Computed values

According to r2SCAN+U, Tl2CeInCl6 [P21/c] has an electrons per atom (filled shells, Tl 6s) of 1.9, a band centre from the valence band top (filled shells, Tl 6s) of -4.28 eV, an electrons per atom (filled shells, Tl 6p) of 0.7, an electrons per atom (filled shells, Ce 5d) of 1.5, an electrons per atom (filled shells, Ce 4f) of 1.2 and a band centre from the valence band top (filled shells, Ce 4f) of -0.17 eV.
According to r2SCAN+rVV10, monoclinic Cs<sub>3</sub>GaSe<sub>3</sub> [P2<sub>1</sub>/c] has an electrons per atom (filled shells, Cs 5p) of 6.0, a band centre from the valence band top (filled shells, Cs 5p) of -8.13 eV, an electrons per atom (filled shells, Ga 4s) of 1.0, a band centre from the valence band top (filled shells, Ga 4s) of -6.37 eV, an electrons per atom (filled shells, Ga 4p) of 1.8 and an electrons per atom (filled shells, Se 4p) of 5.0.
At the r²SCAN level, NaNbAs2O7 [P1] shows an electrons per atom (filled shells, O 2p) of 4.9 and a band centre from the valence band top (filled shells, O 2p) of -2.65 eV.
According to r²SCAN, Ag8ZnAl2 [C2/m] has an electrons per atom (filled shells, Ag 4d) of 9.8, a band centre from the Fermi level (filled shells, Ag 4d) of -5.27 eV, an electrons per atom (filled shells, Zn 3d) of 10, a band centre from the Fermi level (filled shells, Zn 3d) of -7.73 eV, an electrons per atom (filled shells, Al 3p) of 2.7 and a band centre from the Fermi level (filled shells, Al 3p) of -3.66 eV.
According to r²SCAN, monoclinic Pb<sub>2</sub>P<sub>3</sub>O<sub>10</sub> [Cm] has an electrons per atom (filled shells, Pb 6s) of 1.8, a band centre from the Fermi level (filled shells, Pb 6s) of -4.89 eV, an electrons per atom (filled shells, Pb 6p) of 0.8, a band centre from the Fermi level (filled shells, Pb 6p) of -3.99 eV, an electrons per atom (filled shells, P 3p) of 1.1 and a band centre from the Fermi level (filled shells, P 3p) of -5.58 eV.
According to r²SCAN, tetragonal YPt<sub>9</sub>Sn<sub>2</sub> [P4/mmm] has an electrons per atom (filled shells, Y 4d) of 2.2, a band centre from the Fermi level (filled shells, Y 4d) of -3.46 eV, an electrons per atom (filled shells, Pt 5d) of 9.0, a band centre from the Fermi level (filled shells, Pt 5d) of -3.27 eV, an electrons per atom (filled shells, Sn 5s) of 1.4 and a band centre from the Fermi level (filled shells, Sn 5s) of -8.13 eV.
According to r2SCAN+U+rVV10, monoclinic C<sub>6</sub>H<sub>12</sub>CaMnO<sub>12</sub> [C2/c] has an electrons per atom (filled shells, O 2p) of 4.9 and a band centre from the valence band top (filled shells, O 2p) of -4.56 eV.
According to r²SCAN, orthorhombic LaNi<sub>4</sub>Zn [Cmmm] has an electrons per atom (filled shells, La 5d) of 2.6, a band centre from the Fermi level (filled shells, La 5d) of -2.80 eV, an electrons per atom (filled shells, La 4f) of 0.3, a band centre from the Fermi level (filled shells, La 4f) of -1.76 eV, an electrons per atom (filled shells, Ni 3d) of 8.9 and a band centre from the Fermi level (filled shells, Ni 3d) of -1.68 eV.
At the r²SCAN level, cubic YPdAuSn [F-43m] shows an electrons per atom (filled shells, Y 4d) of 2.2, a band centre from the Fermi level (filled shells, Y 4d) of -2.98 eV, an electrons per atom (filled shells, Pd 4d) of 9.4, a band centre from the Fermi level (filled shells, Pd 4d) of -2.91 eV, an electrons per atom (filled shells, Au 5d) of 9.6 and a band centre from the Fermi level (filled shells, Au 5d) of -5.15 eV.
According to r²SCAN, La2FeRh3As4 [P-4m2] has an electrons per atom (filled shells, Rh 4d) of 8.3, a band centre from the Fermi level (filled shells, Rh 4d) of -2.83 eV, an electrons per atom (filled shells, As 4s) of 1.5, a band centre from the Fermi level (filled shells, As 4s) of -11.81 eV, an electrons per atom (filled shells, As 4p) of 3.5 and a band centre from the Fermi level (filled shells, As 4p) of -4.10 eV.
According to r2SCAN+rVV10, C20H16F8I4O4 [P-1] has an electrons per atom (filled shells, I 5p) of 4.8, a band centre from the valence band top (filled shells, I 5p) of -1.53 eV, an electrons per atom (filled shells, F 2p) of 5.2 and a band centre from the valence band top (filled shells, F 2p) of -6.46 eV.
At the r²SCAN level, TlTaTeO6 [P312] shows an electrons per atom (filled shells, Tl 6s) of 1.9, a band centre from the valence band top (filled shells, Tl 6s) of -2.27 eV, an electrons per atom (filled shells, Tl 6p) of 0.4, a band centre from the valence band top (filled shells, Tl 6p) of -3.13 eV, an electrons per atom (filled shells, Ta 5d) of 2.3 and a band centre from the valence band top (filled shells, Ta 5d) of -4.34 eV.
At the r2SCAN+rVV10 level, triclinic C<sub>14</sub>H<sub>34</sub>CuN<sub>4</sub>O<sub>18</sub>S<sub>2</sub> [P-1] shows an electrons per atom (filled shells, C 2p) of 2.8, a band centre from the valence band top (filled shells, C 2p) of -5.27 eV, an electrons per atom (filled shells, O 2p) of 5.0, a band centre from the valence band top (filled shells, O 2p) of -4.37 eV, an electrons per atom (filled shells, S 3p) of 1.2 and a band centre from the valence band top (filled shells, S 3p) of -6.84 eV.
According to r²SCAN, rhombohedral Ca<sub>3</sub>Ni<sub>2</sub>Al<sub>7</sub> [R-3m] has an electrons per atom (filled shells, Ni 3d) of 9.0, a band centre from the Fermi level (filled shells, Ni 3d) of -1.96 eV, an electrons per atom (filled shells, Al 3p) of 2.6 and a band centre from the Fermi level (filled shells, Al 3p) of -2.95 eV.
At the r²SCAN level, Ti4GaC2 [Cmcm] shows an electrons per atom (filled shells, C 2p) of 3.4 and a band centre from the Fermi level (filled shells, C 2p) of -3.23 eV.
According to r2SCAN+rVV10, orthorhombic CaRhBi<sub>2</sub> [Cmcm] has an electrons per atom (filled shells, Rh 4d) of 8.6, a band centre from the Fermi level (filled shells, Rh 4d) of -2.39 eV, an electrons per atom (filled shells, Bi 6s) of 1.8, a band centre from the Fermi level (filled shells, Bi 6s) of -11.44 eV, an electrons per atom (filled shells, Bi 6p) of 3.6 and a band centre from the Fermi level (filled shells, Bi 6p) of -3.39 eV.
At the r²SCAN level, monoclinic Sr<sub>5</sub>AgO<sub>6</sub> [C2/m] shows an electrons per atom (filled shells, Ag 4d) of 9.6, a band centre from the valence band top (filled shells, Ag 4d) of -2.98 eV, an electrons per atom (filled shells, O 2p) of 5.3 and a band centre from the valence band top (filled shells, O 2p) of -1.35 eV.
According to r²SCAN, orthorhombic Sc<sub>6</sub>Pd<sub>5</sub> [Cmmm] has an electrons per atom (filled shells, Sc 3d) of 1.8, a band centre from the Fermi level (filled shells, Sc 3d) of -2.13 eV, an electrons per atom (filled shells, Pd 4d) of 9.3 and a band centre from the Fermi level (filled shells, Pd 4d) of -3.78 eV.
According to r²SCAN, orthorhombic Ni<sub>2</sub>AlSi<sub>3</sub> [C222<sub>1</sub>] has an electrons per atom (filled shells, Ni 3d) of 8.9, a band centre from the Fermi level (filled shells, Ni 3d) of -3.28 eV, an electrons per atom (filled shells, Al 3p) of 2.2, a band centre from the Fermi level (filled shells, Al 3p) of -5.16 eV, an electrons per atom (filled shells, Si 3p) of 2.8 and a band centre from the Fermi level (filled shells, Si 3p) of -4.69 eV.
According to r²SCAN, Y2Ti2Fe15 [R-3m] has an electrons per atom (filled shells, Y 4d) of 2.3, a band centre from the Fermi level (filled shells, Y 4d) of -2.21 eV, an electrons per atom (filled shells, Ti 3d) of 3.0, a band centre from the Fermi level (filled shells, Ti 3d) of -2.01 eV, an electrons per atom (filled shells, Fe 3d) of 6.7 and a band centre from the Fermi level (filled shells, Fe 3d) of -2.52 eV.
According to r²SCAN, monoclinic CaB<sub>2</sub>S<sub>4</sub> [P2<sub>1</sub>/c] has an electrons per atom (filled shells, B 2p) of 2.3, an electrons per atom (filled shells, S 3p) of 4.5 and a band centre from the valence band top (filled shells, S 3p) of -2.82 eV.
At the r²SCAN level, rhombohedral Ti<sub>6</sub>Cr<sub>7</sub> [R-3m] shows an electrons per atom (filled shells, Ti 3d) of 2.9, a band centre from the Fermi level (filled shells, Ti 3d) of -1.23 eV, an electrons per atom (filled shells, Cr 3d) of 5.3 and a band centre from the Fermi level (filled shells, Cr 3d) of -1.62 eV.
At the r²SCAN level, La2Mo3O12 [P-421m] shows an electrons per atom (filled shells, La 5d) of 1.0, a band centre from the valence band top (filled shells, La 5d) of -2.46 eV, an electrons per atom (filled shells, La 4f) of 0.2, a band centre from the valence band top (filled shells, La 4f) of -1.49 eV, an electrons per atom (filled shells, Mo 4d) of 3.4 and a band centre from the valence band top (filled shells, Mo 4d) of -3.32 eV.
At the r²SCAN level, tetragonal TiV<sub>2</sub>Rh<sub>9</sub> [P4/mmm] shows an electrons per atom (filled shells, Ti 3d) of 2.7, a band centre from the Fermi level (filled shells, Ti 3d) of -2.47 eV, an electrons per atom (filled shells, V 3d) of 3.7, a band centre from the Fermi level (filled shells, V 3d) of -2.36 eV, an electrons per atom (filled shells, Rh 4d) of 8.2 and a band centre from the Fermi level (filled shells, Rh 4d) of -3.08 eV.
According to r²SCAN, orthorhombic Co<sub>5</sub>Pt [Cmmm] has an electrons per atom (filled shells, Co 3d) of 7.7, a band centre from the Fermi level (filled shells, Co 3d) of -2.91 eV, an electrons per atom (filled shells, Pt 5d) of 9.1 and a band centre from the Fermi level (filled shells, Pt 5d) of -4.25 eV.
At the r²SCAN level, Sc3AuZn2 [P4/mmm] shows an electrons per atom (filled shells, Sc 3d) of 2.1, a band centre from the Fermi level (filled shells, Sc 3d) of -1.82 eV, an electrons per atom (filled shells, Au 5d) of 9.6, a band centre from the Fermi level (filled shells, Au 5d) of -5.25 eV, an electrons per atom (filled shells, Zn 3d) of 9.9 and a band centre from the Fermi level (filled shells, Zn 3d) of -7.27 eV.
According to r²SCAN, rhombohedral thallous iodate [R3m] has an electrons per atom (filled shells, Tl 6s) of 1.9, a band centre from the valence band top (filled shells, Tl 6s) of -2.69 eV, an electrons per atom (filled shells, Tl 6p) of 0.5, a band centre from the valence band top (filled shells, Tl 6p) of -2.63 eV, an electrons per atom (filled shells, I 5p) of 2.2 and a band centre from the valence band top (filled shells, I 5p) of -5.05 eV.
At the r²SCAN level, hexagonal Y<sub>3</sub>NiIn<sub>3</sub>Ga<sub>2</sub> [P-62m] shows an electrons per atom (filled shells, In 5p) of 2.3, a band centre from the Fermi level (filled shells, In 5p) of -3.12 eV, an electrons per atom (filled shells, Ga 4s) of 1.1, a band centre from the Fermi level (filled shells, Ga 4s) of -6.73 eV, an electrons per atom (filled shells, Ga 4p) of 2.4 and a band centre from the Fermi level (filled shells, Ga 4p) of -2.42 eV.
According to r2SCAN+rVV10, monoclinic LiTlCd<sub>2</sub>Br<sub>6</sub> [C2/c] has an electrons per atom (filled shells, Tl 6s) of 2.0, a band centre from the valence band top (filled shells, Tl 6s) of -3.38 eV, an electrons per atom (filled shells, Tl 6p) of 0.8, an electrons per atom (filled shells, Cd 4d) of 10, a band centre from the valence band top (filled shells, Cd 4d) of -7.81 eV and an electrons per atom (filled shells, Br 4p) of 5.6.
According to r²SCAN, monoclinic TaPdPt<sub>3</sub> [C2/c] has an electrons per atom (filled shells, Ta 5d) of 3.7, a band centre from the Fermi level (filled shells, Ta 5d) of -3.46 eV, an electrons per atom (filled shells, Pd 4d) of 9.2, a band centre from the Fermi level (filled shells, Pd 4d) of -3.32 eV, an electrons per atom (filled shells, Pt 5d) of 8.9 and a band centre from the Fermi level (filled shells, Pt 5d) of -3.60 eV.
At the r2SCAN+rVV10 level, triclinic C<sub>21</sub>H<sub>14</sub>N<sub>4</sub> [P-1] shows an electrons per atom (filled shells, C 2p) of 2.7, a band centre from the valence band top (filled shells, C 2p) of -4.86 eV, an electrons per atom (filled shells, H 1s) of 0.7, a band centre from the valence band top (filled shells, H 1s) of -5.33 eV, an electrons per atom (filled shells, N 2p) of 3.4 and a band centre from the valence band top (filled shells, N 2p) of -3.87 eV.
At the r²SCAN level, hexagonal zirconium disilicide [P6<sub>2</sub>22] shows an electrons per atom (filled shells, Zr 4d) of 3.3, a band centre from the Fermi level (filled shells, Zr 4d) of -2.08 eV, an electrons per atom (filled shells, Si 3p) of 2.7 and a band centre from the Fermi level (filled shells, Si 3p) of -3.01 eV.